Computed values

SnZn3O4 (P4/mmm) | DFT-PBE (remark: doubtful: it includes the strain energy of another functional's geometry) | formation energy -0.97 eV per atom